{"formula": "BiMnO(AsO4)", "sg": "P-1", "xc": "r²SCAN+U", "average volume per atom [Å³/atom]": 13.9}
{"formula": "Bi2OS2", "sg": "P4/nmm", "case": "H interstitial defect (H_i)", "xc": "HSE06", "E(+/0) - E_VBM [eV]": 1.28, "E_CBM - E(+/0) [eV]": 0.00}
{"formula": "alpha-quartz SiO2", "case": "Mg-Cu pair (Mg_Si–Cu_i)", "xc": "HSE06", "remark": "Mg_Si–Cu_i(0) can rearrange into a lower defect; Mg_Si–Cu_i can rearrange into a lower defect", "binding energy of the complex for E_F = E_v + E_g/2 (positive means attraction) [eV]": 3.03}
{"formula": "AgCuGa2O4", "sg": "P-6m2", "case": "Ga-on-Cu antisite (Ga_Cu)", "xc": "DD-RSH-CAM", "remark": "further charges may be stable", "E(2+/+) - E_VBM [eV]": 0.56, "E_CBM - E(2+/+) [eV]": 1.72, "E(+/0) - E_VBM [eV]": 2.05, "E_CBM - E(+/0) [eV]": 0.23}
{"formula": "BaBi2Se4(130) surface", "sg": "Cmcm", "case": "BaSe-terminated, with 2 Se beneath", "xc": "r²SCAN+rVV10", "directionally averaged tensile surface stress [N/m]": 0.1}
{"formula": "C19H13BrO3S", "sg": "P-1", "case": "vacant H site (Va_H), 2i Wyckoff site with reduced coordinates (0.44, 0.95, 0.29)", "xc": "HSE06", "E(+/0) - E_VBM [eV]": 0.45, "E_CBM - E(+/0) [eV]": 3.07, "E(0/-) - E_VBM [eV]": 2.38, "E_CBM - E(0/-) [eV]": 1.14}
{"formula": "CuScS2", "sg": "P3m1", "xc": "r²SCAN with HSE06 band edges", "p-type doping limit above the VBM [eV]": 0.04, "depth of the n-type pinning level below E_C [eV]": 0.87}
{"formula": "Ba3NiAu(20-1) surface", "sg": "C2/m", "case": "Ba-terminated, with Ba, Ba and Ni beneath", "xc": "r²SCAN+rVV10", "electron work function [eV]": 2.63}
{"formula": "RbHfF5", "sg": "Cmce", "case": "Al replacing Hf (Al_Hf)", "xc": "r²SCAN with HSE06 band edges", "E(0/-) - E_VBM [eV]": 3.02, "E_CBM - E(0/-) [eV]": 6.09}
{"formula": "YxLa1−xB4 (x = 0.25)", "sg": "P4/mbm", "case": "statistically disordered mixed crystal", "xc": "r²SCAN", "mean separation between nearest-neighbor yttrium and boron atoms [Å]": 2.88, "mean separation between nearest-neighbor lanthanum and boron atoms [Å]": 2.90}
{"formula": "BaGeF6", "sg": "R-3m", "case": "Cr on Ge's site, in the growth that favours it most", "xc": "r²SCAN with HSE06 band edges", "remark": "Its formation energy is below zero at every Fermi level, so either the crystal takes up this defect in bulk, or a competing phase that would limit it isn't listed", "formation energy with the Fermi level at midgap [eV]": -0.28}
{"formula": "LiCa7Ge3H3", "sg": "Pnma", "case": "B on Ge's site, site 4c at 0.39 0.25 0.42, in the growth that favours it most", "xc": "r²SCAN with HSE06 band edges", "formation energy with the Fermi level at midgap [eV]": 1.28}